{"compound": "Mo2Ta2C3 (001)", "space_group": "C2/m, monoclinic", "system": "15.6 Å thick film", "method": "HSE06", "density of states N(E) averaged over approximately E_F ± 0.2 eV [states/eV per atom]": 0.289}
{"compound": "LiNbO3-type ZnTiO3", "space_group": "R3c", "system": "Mn substituting for Zn, 25% Mn", "method": "PBEsol", "calculated energy of the lowest unoccupied state relative to the highest occupied state [eV]": 0.867}